Simulation summary

## Rb8SSeTe2 [P2/m, no. 10]
DFT-HSE06 results
remark: doubtful: it includes the strain energy of another functional's geometry
enthalpy of mixing ΔH$_{mix}$ from the R$\bar{3}$m end members Rb$_4$SeTe and Rb$_4$STe: 0.610 meV per atom